Simulation summary

DFT-PBEsol predicts that one Ti adatom at the triangular-microfaceted B step of the Pt(111) surface (remark: the adatom is metastable, as it's lower once it enters or rearranges the surface) has a distance to the nearest Pt atom at the step's foot of 2.44 Å, a Bader atomic charge at the step foot of 1.45 e and a magnitude of the Hirshfeld spin moment at the step's foot of 0.00 μ_B.